DFT results

Ir on Si's site in alpha-quartz SiO2 (P3221) (net spin 2 μB at charge +1 and 3 μB at charge 0, in a metastable form at charge +1) was studied in HSE06, where its (+/0) defect level above the top of the valence band equals 1.78 eV and its (+/0) defect level below the bottom of the conduction band equals 6.04 eV. Within r²SCAN, an O atom (bonded to 3 In and 1 Ga; 3.57 Å from the defect) at interstitial H (charge +1; as a hydroxyl; nearest metals Ga at 2.4 Å, In at 2.7 Å, In at 2.8 Å, Ga at 2.9 Å and Zn at 3.0 Å) in amorphous phase of In-Ga-Zn-O with 2:1:1 cation stoichiometry (remark: not checked against measurements; a learned potential made the glass; without the cell's charged background, about 0.2 eV higher per unit of positive charge; with the core hole its sign may differ) is found to have an O 1s BE shift (initial state only) vs. mean O BE of the defect-free film of 0.78 eV and a ΔEB(O 1s, initial state) with respect to the same site in the defect-free cell of 0.15 eV. Within r2SCAN ΔSCF on r2SCAN+rVV10 geometries, a surface Al atom (bonded to 3 O, and to N of the adsorbate; 0.4 Å above the adsorbate-free surface's top heavy atom) beside reacted trisilylamine (split into H8NSi3 (on Al and O) and H (on Al)) on bare alpha-Al2O3 (0001) (adsorbed at an areal density of 0.73/nm²) (remark: its lab check passed, but had no case like this; other products may be lower) is found to have an Al 2p3/2 core-level shift with respect to the substrate line of -0.17 eV, an initial-state contribution to the Al 2p3/2 core-level shift relative to the substrate peak of -0.38 eV and a final-state term of ΔEB(Al 2p3/2) relative to the substrate peak of 0.21 eV. The band of the Si-N stretch of N bonded to three Al and Si (mixed with the skeletal bend at Al bonded to four N; one mode per cell) at the reacting site after the step SiMe3(NMe2) → SiMe3* + NMe2* on bare AlN(10-10) (lateral cell size 0.9 nm²) was studied in r2SCAN+rVV10 (remark: the product may have lower forms), where its vibrational frequency in the harmonic approximation equals 798 cm^-1. Within r2SCAN+rVV10, a freestanding rutile-type SnO2 (P42/mnm) nanosheet with (001) faces and a thickness of 5 cation layers (clean surface) (remark: not checked against measurements) is found to have a surface energy γ (mean of both faces) of 2.41 J/m², a formation energy from the bulk rutile polymorph (P42/mnm) of 1358.3 meV per cation and an absolute electrostatic potential energy difference between the vacuum regions on either side of the slab of 0.00 eV. Within r²SCAN, N on O's site next to interstitial H in monoclinic HfO2 (P21/c) (on the O site with 3 Hf neighbours at a mean 2.08 Å, net spin 1 μB at charge +1 and 0 μB at charge 0) (remark: one charge is never the lowest (negative U); from an extrapolated curve; such values missed their lab check) is found to have a lattice relaxation energy in charge state +1, starting from the relaxed structure of charge state 0 of 0.91 eV and a Huang–Rhys factor in charge state +1, starting from the geometry of charge state 0 of 25. Within ωB97M-V//ωB97X-D3(BJ), the gas-phase protolysis Cu(iPr-amd) + HCl → CuCl + HiPr-amd (HiPr-amd: N,N'-diisopropylacetamidine, iPr-amd: N,N'-diisopropylacetamidinate) (remark: this method missed its lab check on transition metals' reaction enthalpies) is found to have a ΔH of reaction at 298 K of -71.7 kJ mol⁻¹, a Gibbs free energy of reaction at 100 °C and 1 bar of -77.9 kJ mol⁻¹, a Gibbs free energy of reaction at 200 °C and 1 bar of -79.7 kJ mol⁻¹, a Gibbs free energy of reaction at 300 °C and 1 bar of -81.5 kJ mol⁻¹ and a Gibbs free energy of reaction at 400 °C and 1 bar of -83.2 kJ mol⁻¹. Within r²SCAN, L12 MgAg3 (at the r2SCAN equilibrium geometry) is found to have a product of bulk resistivity and electron mean free path, ρ₀λ, for constant mean free path of 8.59 ×10⁻¹⁶ Ω m². Within r²SCAN, Zn+Ti co-substituted rocksalt AlN (cation-site fractions: 4.17% Zn, 4.17% Ti) (fully relaxed Al44Zn2Ti2N48 supercell, one special quasi-random structure) (remark: not checked against measurements) is found to have a lattice parameter a of 4.063 Å. the gas-phase reaction Rh(MeCp)(CO)2 + NH3 → Rh(NH2)(CO)2 + MeCpH was studied in CCSD(T)//PBE0-D3(BJ) (remark: not checked against measurements; the saddle lies below the separated products; the barrier from the reactants' complex may be much higher), where its one-step enthalpic barrier at 298 K, measured from the isolated reactants equals 130.8 kJ mol⁻¹. the RuH(PF3)2 + PF3 dissociation channel of the isolated RuH(PF3)3 molecule was studied in ωB97M-V//ωB97X-D3(BJ) (remark: not checked against measurements), where its bond cleavage energy at 0 K equals 1.61 eV. The band of the Si-H stretch of SiH bonded to B and two Si (one mode per cell) at the reacting site after the step BH3(g) → BH2* + H* (at the two atoms of one dimer (bare Si and bare Ge)) on Si(001)-2×1 with all other surface sites capped by H (lateral cell size 2.4 nm²) was studied in rev-vdW-DF2 (remark: not checked against measurements; the product may have lower forms), where its out-of-plane IR intensity per cell equals 8.5 km/mol. Within optB88-vdW//rev-vdW-DF2, the reaction Ru(chd)(CO)* → Ru(CO)* + chd* on Ru(10-15) (chd: 1,3-cyclohexadiene) (remark: the same calculation in rev-vdW-DF2 missed its lab check) is found to have a transition-state energy relative to the adsorbed reactant of 0.64 eV. a single Rh adatom on monolayer 1T-PtSe2 (unreacted with the surface) was studied in r2SCAN+rVV10 (remark: this method missed its lab check), where its −E_ads, relative to the free atom (positive for stable adsorption) equals 2.94 eV. Within RPBE//r2SCAN+rVV10, the reaction SiMe3(NMe2) → SiMe3* + NMe2* (dissociative adsorption) on bare InAs(110) (1.57 nm² cell) (remark: not checked against measurements) is found to have an energy of adsorption before reaction, with negative values for bound states of 0.31 eV and an energy change on going from the separated reactants to the product of 1.00 eV. Within optB88-vdW//r2SCAN+rVV10, the reaction HBpin → C6H12BO2* + H* (by C-H scission; HBpin = pinacolborane) on clean (110) surface of molybdenum (lateral cell area: 1.12 nm²) (remark: not checked against measurements) is found to have an adsorbed-product state energy with respect to the isolated reactants (with annealing of the surface) of -2.16 eV. an isolated system of one neutral beryllium atom and one neutral rubidium atom (lowest-energy state found, zero impact parameter, as a function of c.m. collision energy) was studied in scalar-relativistic r2SCAN (remark: not checked against measurements), where its closest-approach distance at 1 eV equals 2.321 Å, its closest-approach distance at 3 eV equals 1.902 Å, its closest-approach distance at 10 eV equals 1.411 Å, its closest-approach distance at 30 eV equals 1.101 Å, its closest-approach distance at 100 eV equals 0.785 Å and its closest-approach distance at 300 eV equals 0.538 Å. Within r²SCAN, an interstitial C atom in paratellurite (tellurium(IV) oxide) (remark: this charge state isn't settled) is found to have a nearest-neighbor C-O distance (charge state +4) of 1.27 Å, a nearest-neighbor C-O distance (charge state +2) of 1.27 Å, a nearest-neighbor C-O distance (charge state 0) of 1.19 Å, a nearest-neighbor C-O distance (charge state -1) of 1.25 Å and a nearest-neighbor C-O distance (charge state -2) of 1.36 Å. A P-on-Zn substitution in wurtzite zinc monoxide (P6_3mc, no. 186) (charge +3, C3v symmetry, local vibrational mode: the 3rd highest of 3 found about its light atoms, mostly of atoms other than the defect's P) was studied in r²SCAN (remark: its lab check passed, but had no case like this; further local modes may be missing), where its vibrational frequency in the harmonic approximation equals 863 cm^-1. the gas-phase reaction SiClI3 → SiClI + I2 was studied in RPBE//PBE0-D3(BJ) (remark: not checked against measurements), where its molar reaction enthalpy at 298 K equals 226.2 kJ mol⁻¹. Within PBE0-D3(BJ)/SMD//B3LYP-D4, the aqueous reaction H2O2 + SiF2(OH)(SiH3) → H2O + SiF2(OH)(OSiH3) (undissociated molecules at 1 mol/L in pure water, no explicit solvent) (remark: checked against only a few measurements) is found to have a Gibbs free energy change for the reaction at 25 °C of -514.2 kJ mol⁻¹. Within ωB97X-D3(BJ), gaseous WOF4(OMe2) (name: (dimethyl ether)tetrafluorooxotungsten) is found to have a Hirshfeld charge q(W) of 0.89 e, a partial charge (Hirshfeld) of the lone O on central W of -0.28 e, a Hirshfeld (stockholder) charge of each F atom of -0.20 e and a Hirshfeld charge on the dimethyl ether ligand of 0.21 e. the S adatom on β-Si3N4(0001) bearing 6.0 NH2 and 6.0 NH groups per nm² (areal density of adsorbates: 0.67 nm⁻²) was studied in HSE06-D3//r2SCAN+rVV10 (remark: not checked against measurements; at best metastable, as a reacted form is lower in r2SCAN+rVV10), where its adsorption energy (negative if bound) equals -2.02 eV. an isolated system of one neutral cobalt atom and one neutral ruthenium atom (lowest-energy state found, zero impact parameter, as a function of c.m. collision energy) was studied in scalar-relativistic MP2 (remark: not checked against measurements), where its closest-approach distance at 1000 eV equals 0.601 Å and its closest-approach distance at 3000 eV equals 0.4253 Å.